Formula; Symmetry; Case; Method; Surface energy [J m-2]
tetragonal Au3Sb2Sn; I4/mmm; (100)-oriented surface, 6.0 Å film; PET-MAD-S 1.6 (machine-learned potential); 0.53